ScZn2 [P63/mmc] by r²SCAN -> net magnetic moment 0.0 μB/atom
CrNbTe5 [P21/m], scheme: MBD-FI, parts: layers by HSE06+TS (on r²SCAN+rVV10's structures) -> exfoliation energy in HSE06+TS 28.3 meV/Å²